Simulation summary

## SiO2(101) (α-cristobalite, single SiOH: 4.9 nm⁻²), C atom (in C8H19N2OW; bonded to N and 3 C; one of 2 alike) of the adsorbed product of the step O-W(NtBu)2(NMe2)* + H2O → O-W(NtBu)2(OH)* + HNMe2 (earlier: W(NtBu)2(NMe2)2 binds at O-H and loses NMe2 as HNMe2), at a coverage of 0.61/nm²
r2SCAN on r2SCAN+rVV10 geometries results
remark: the product may have lower forms
Bader charge of C (ground state): 0.45 e
Bader charge of C (with the core hole, counting its charge): -0.67 e
adsorbate's gain of Bader electrons with the core hole (which overstates the charge transfer): 0.10

## Ru(0001), with a quarter layer of O in hcp hollows (2×2), C atom (bonded to 2 H and 2 C; one of 2 alike) of intact adsorbed trimethyl(pyrrolidino)silane, coverage 0.99 per nm²
r2SCAN on r2SCAN+rVV10 geometries results
Bader charge of C (ground state): 0.01 e
Bader charge of C (with the core hole, counting its charge): -1.06 e
adsorbate's gain of Bader electrons with the core hole (which overstates the charge transfer): 0.37